{"compound": "tetragonal Ga₂CuPd₄Ni", "space_group": "P4/mmm, tetragonal", "method": "DFT-r2SCAN", "d(log moment)/d(log volume)": 7.16, "bulk modulus B [GPa]": 175}
{"compound": "tetragonal In₄Pt₃PdSr₂", "space_group": "P4̄m2, tetragonal", "method": "DFT-r2SCAN", "CIE L*": 84, "color coordinate a*": -4, "b*": 12, "CIE 1976 a,b chroma": 13}